{"formula": "MoCp(CO)2(NO) adsorbed on Mo(321) precovered with 10.8 O per nm²", "case": "1.67 nm² cell", "xc": "optB88-vdW//rev-vdW-DF2", "remark": "the same calculation in rev-vdW-DF2 missed its lab check on clean surfaces; it may split as it lands", "coverage-induced change in adsorption energy from the clean surface (positive if weaker) [eV]": 3.07}
{"formula": "adsorbed hydrogen atom on a rhodium (211) surface already bearing 1.7 acetylacetonate groups per square nanometer", "case": "1.78 nm² cell, acac: acetylacetonate", "xc": "RPBE//rev-vdW-DF2", "remark": "the same calculation in rev-vdW-DF2 missed its lab check on clean surfaces; the clean surface's cell may differ in width", "coverage-induced change in adsorption energy from the clean surface (positive if weaker) [eV]": 0.00}
{"formula": "Ru(CH3C(CH)CHC(CH2)CH3) adsorbed on Ru(10-15) precovered with 13.3 O per nm²", "case": "1.35 nm² cell", "xc": "optB88-vdW//rev-vdW-DF2", "remark": "the same calculation in rev-vdW-DF2 missed its lab check on clean surfaces; the layer rearranges into a higher form than its reference, and a lower one may exist; the search may have missed a lower arrangement of the layer; it binds differently on the clean surface", "coverage-induced change in adsorption energy from the clean surface (positive if weaker) [eV]": 2.63}
{"formula": "Ru(acac)2(CO)2 adsorbed on Al-terminated RuAl(100) precovered with 4.3 C2H5 per nm²", "case": "1.61 nm² cell, acac: acetylacetonate", "xc": "r²SCAN+rVV10//rev-vdW-DF2", "remark": "the same calculation in rev-vdW-DF2 missed its lab check on clean surfaces; it binds differently on the clean surface", "coverage-induced change in adsorption energy from the clean surface (positive if weaker) [eV]": 2.70}
{"formula": "Ir(CH₂CHCH₂)(CO)₃ adsorbed on Ir(211) with a precoverage of 2.2 CH₂CHCH₂ nm⁻²", "case": "1.82 nm² cell", "xc": "RPBE//rev-vdW-DF2", "remark": "the same calculation in rev-vdW-DF2 missed its lab check on clean surfaces; it may split as it lands; an adsorbed state may be short-lived", "coverage-induced change in adsorption energy from the clean surface (positive if weaker) [eV]": 1.00}
{"formula": "SiHI₂ on Si-terminated tetragonal WSi₂(112) with 12.9 preadsorbed O atoms per nm²", "case": "1.24 nm² cell", "xc": "rev-vdW-DF2", "remark": "this method missed its lab check on clean surfaces; the surface itself rearranges; an adsorbed state may be short-lived; may include a further rebuilding of the surface", "coverage-induced change in adsorption energy from the clean surface (positive if weaker) [eV]": 0.72}
{"formula": "SiH₄ adsorbed on Si-terminated TaSi₂(10-12) with 11.8 × 10¹⁴ atoms/cm² of predeposited Si", "case": "1.53 nm² cell", "xc": "r²SCAN+rVV10//rev-vdW-DF2", "remark": "the same calculation in rev-vdW-DF2 missed its lab check on clean surfaces; an adsorbed state may be short-lived; the clean surface was searched harder than the layer; it binds differently on the clean surface", "coverage-induced change in adsorption energy from the clean surface (positive if weaker) [eV]": 0.59}
{"formula": "Al(C₂H₅)₃ adsorbed on the Al-terminated Al₃Ta(110) surface pre-covered by 5.7 Br nm⁻²", "case": "1.4 nm² cell", "xc": "RPBE//rev-vdW-DF2", "remark": "the same calculation in rev-vdW-DF2 missed its lab check on clean surfaces; an adsorbed state may be short-lived; it may split as it lands; it binds differently on the clean surface", "coverage-induced change in adsorption energy from the clean surface (positive if weaker) [eV]": 0.34}
{"formula": "AlH(CH₃) adsorbed on the mixed aluminum/iridium-terminated (110) face of IrAl already covered with 9.8 fluorine atoms per square nanometer", "case": "1.02 nm² cell", "xc": "RPBE//rev-vdW-DF2", "remark": "the same calculation in rev-vdW-DF2 missed its lab check on clean surfaces; the surface itself rearranges; the layer rearranges into a higher form than its reference, and a lower one may exist; a bond is so stretched that an adsorbate may be little more than its pieces; the layer has a lower arrangement that the search missed; the search may have missed a lower arrangement of the layer; may include a further rebuilding of the surface", "coverage-induced change in adsorption energy from the clean surface (positive if weaker) [eV]": -1.24}
{"formula": "Si3H8 adsorbed on Si-terminated NbSi2(10-12) precovered with 16.3 F per nm²", "case": "1.53 nm² cell", "xc": "rev-vdW-DF2", "remark": "this method missed its lab check on clean surfaces; the surface itself rearranges; the layer rearranges into a lower form than its reference; it may split as it lands; an adsorbed state may be short-lived; the layer has a lower arrangement that the search missed; may include a further rebuilding of the surface; it binds differently on the clean surface", "coverage-induced change in adsorption energy from the clean surface (positive if weaker) [eV]": 1.07}
{"formula": "Al(CH3)3 adsorbed on Al-terminated γ-TiAl(110) precovered with 4.4 N(CH3)2 per nm²", "case": "1.37 nm² cell", "xc": "optB88-vdW//rev-vdW-DF2", "remark": "the same calculation in rev-vdW-DF2 missed its lab check on clean surfaces; an adsorbed state may be short-lived; it may split as it lands; it binds differently on the clean surface", "coverage-induced change in adsorption energy from the clean surface (positive if weaker) [eV]": 0.35}
{"formula": "Al(CH₃)₂ adsorbed on the Al/Sc-terminated (111) surface of Al₃Sc precovered with 2.5 Me-amd per nm²", "case": "2.03 nm² cell, Me-amd: N,N'-dimethylacetamidinate", "xc": "rev-vdW-DF2", "remark": "this method missed its lab check on clean surfaces; the clean surface's cell may differ in width", "coverage-induced change in adsorption energy from the clean surface (positive if weaker) [eV]": -0.03}